First-principles data

According to DD-PBE0 on HSE06 geometries, an Al–Ti defect pair (Al(Hf)–Ti(Hf)) in monoclinic HfO2 (P21/c, no. 14) (charge 0, spin 1/2, about C1 symmetry, nucleus: O with 1 Ti at 1.89 Å and 2 Hf at 2.12 to 2.21 Å, 2.65 Å from the atom with the most spin) (remark: a lower, rearranged state exists) has an isotropic ¹⁷O hyperfine coupling a of -9.36 MHz, an axial ¹⁷O hyperfine coupling b (A∥ = a + 2b) of -7.81 MHz and a net spin on the atom (in its Voronoi cell) of 0.045 electrons.
At the r2SCAN on HSE06 geometries level, Hf on Al's site next to a vacancy of O in theta-Al2O3 (C2/m) (charge 0, spin 1/2, on the Al site with 6 O at a mean 1.93 Å and the O site with 3 Al at a mean 1.79 Å, about Cs symmetry, nucleus: O with 3 Al at 1.79 to 2.03 Å and 1 Hf at 2.15 Å, 2.15 Å from the atom with the most spin, mean of 2 alike) (remark: in a test radical the isotropic part was over 25% off the all-electron value) shows an isotropic ¹⁷O hyperfine coupling a of -3.35 MHz and an axial ¹⁷O hyperfine coupling b (A∥ = a + 2b) of -2.18 MHz.